formula, space group, system, theory, remark, result, experiment
tetragonal Al7MgBa2, P-4m2, -, SevenNet-0 (machine-learned potential), -, enthalpy of formation -0.2 eV per atom, -
tetragonal Fe2Sr2OSe2F2, I4/mmm, -, PBEsol+DMFT, -, theoretical band gap E_g 2.3 eV, -
tetragonal PdKLiH2, I4mm, -, r²SCAN, -, mean density of states in a window of roughly ±0.2 eV centred on E_F 0.045 states/eV per atom, -
cubic AlCuNiZr, F-43m, ε_biax = +1.5% in the (001) plane, EAM (force field), -, lowest optical-branch frequency at the BZ center (negative for an imaginary mode) 160.8 cm⁻¹, -
WIr, Cmmm, on the lattice of VIr, GGA-PBEsol, -, "mean density of states in a window of roughly ±0.2 eV centred on E_F 0.692 states/eV per atom; mean Fermi velocity ⟨v_F⟩ 4.247 10⁵ m/s; free-carrier plasma energy averaged over all directions 5.749 eV; bulk resistivity × MFP, directional mean 7.945 10⁻¹⁶ Ω m²", -
tetragonal SnAlMg4, P4/mmm, -, r2SCAN+SOC, -, mean density of states in a window of roughly ±0.2 eV centred on E_F 0.335 states/eV per atom, -
orthorhombic ZnCu2SiSe2Te2, Fmm2, -, r²SCAN, -, hole effective mass m_h* harmonically averaged over directions 0.237 mₑ, -
tetragonal InAgRh2, P4/mmm, keeping the Rh2ZnIn lattice, SCAN+rVV10, -, mean density of states in a window of roughly ±0.2 eV centred on E_F 0.847 states/eV per atom; mean Fermi velocity ⟨v_F⟩ 3.846 10⁵ m/s, -
Ca2SnO4, Pbam, -, r²SCAN, -, lowest optical-branch frequency at the BZ center (negative for an imaginary mode) 107.2 cm⁻¹; average κ_L at 300 K 11.28 W/(m K); direction-averaged lattice contribution to the thermal conductivity at 300 K with every element isotopically pure 11.47 W/(m K), -
orthorhombic InPt2MgBa, F222, -, mBEEF, -, theoretical band gap E_g 0.0 eV, -
orthorhombic Si2Te, Cmcm, P = 8 GPa, DFT-LDA, -, average volume per atom 22 Å³/atom, -
Ca2PdO4, Cmmm, -, GGA-PBEsol, -, theoretical band gap E_g 1.0 eV, -
rhombohedral TaBaP2, R-3m, -, r²SCAN, -, enthalpy of formation -0.9 eV per atom, -
triclinic SnInAgTe2Se2, P1, -, SCAN+rVV10, -, average volume per atom 31 Å³/atom, -
orthorhombic Ti2PbCaO6, Pmm2, -, optB88-vdW, doubtful: it includes the strain energy of another functional's geometry, enthalpy of formation -3.1 eV per atom, -
Au3GaSb2, I4/mmm, -, PET-OMat-S (machine-learned potential), -, C44 0.76 GPa; ν_VRH 0.442, -
orthorhombic Zn2AuNiSr, Cmcm, -, BEEF-vdW, -, compression modulus 58 GPa, -
hexagonal AlKGe, P-6m2, -, HSE, -, theoretical minimum vertical band gap 1.100 eV, -
TiAlH6, R-3, -, PBEsol+SOC, -, mean density of states in a window of roughly ±0.2 eV centred on E_F 0.301 states/eV per atom, -
Al2CO, P-4m2, -, GGA-PBEsol, -, lowest optical-branch frequency at the BZ center (negative for an imaginary mode) 298.2 cm⁻¹, -
α-RbN3, -, -, PET-MAD-S 1.6 (machine-learned potential), -, enthalpy of formation -0.2 eV per atom, "formation enthalpy -0.42 kJ/mol, or -0.0011 eV/atom (298 K)"
Na3TaSSe3, R3m, on the lattice of Ag3TaSSe3, GGA-PBEsol, -, lowest optical-branch frequency at the BZ center (negative for an imaginary mode) -91.72 cm⁻¹; average ε_∞ 3.517; directionally averaged long-wavelength refractive index 1.875; birefringence (n_e − n_o) -0.055, -
monoclinic CdZn2Ge3As6, C2, -, HSE, -, average volume per atom 24 Å³/atom, -
LiMgPdSn-type CoFeCrGe, -, -, GGA-PBEsol, -, compression modulus 242 GPa, -
trigonal MgCdSSe, P3m1, -, HSE, -, theoretical minimum vertical band gap 2.758 eV, -
cubic Ni4CdSc, F-43m, -, r²SCAN, -, "theoretical density 8.242 g/cm³; nearest-neighbor distance averaged over all atoms 2.540 Å; unit-cell edge length a 6.811 Å; ⟨d_NN⟩ (Cd site, 16-fold coordination) 2.854 Å", -
rhombohedral S, R-3, at 1 GPa, HSE06+D3, -, theoretical band gap E_g 3.2 eV, S (Fddd) at ambient pressure: band gap 2.6 eV (300 K)
tetragonal CoHf5, P4/mmm, -, HISS, -, theoretical band gap E_g 0.0 eV, -
15R-ZnS, R3m, +3% biaxial strain in the (0001) plane, r²SCAN, doubtful: a label or description may not fit the structure that was computed, average κ_L at 300 K 20.83 W/(m K); κ_L perpendicular to c at 300 K 21.15 W/(m K); κ_L along the c axis at 300 K 20.18 W/(m K); direction-averaged lattice contribution to the thermal conductivity at 300 K with every element isotopically pure 21.83 W/(m K), "unstrained ZnS (phase not stated): thermal conductivity 27 W/(m K) (polycrystal, CVD, multispectral grade); unstrained ZnS (wurtzite, P63mc): thermal conductivity 27 W/(m K) (in the basal plane); unstrained ZnS (zincblende, F-43m): thermal conductivity 0.26 W/(cm K), or 26 W/(m K) (300 K)"
BaSrS2O8, R-3, -, AM05, -, average volume per atom 15 Å³/atom, -
hexagonal Al2PtTi6, P-62m, -, GGA-PBEsol, -, C33 200.1 GPa; C44 67.51 GPa; ν_VRH 0.300; longitudinal sound speed in the polycrystalline material 5.957 km/s; shear sound speed (polycrystalline) 3.183 km/s; elastic-constant Debye temperature T_D 416.5 K, -
cubic AgAuNi2, Fm-3m, keeping the Ni2AuSn lattice, GGA-PBEsol, -, mean density of states in a window of roughly ±0.2 eV centred on E_F 1.478 states/eV per atom; mean Fermi velocity ⟨v_F⟩ 1.812 10⁵ m/s; spin polarization near E_F -54.43 %; largest atomic spin magnetic moment 0.250 Bohr magnetons, -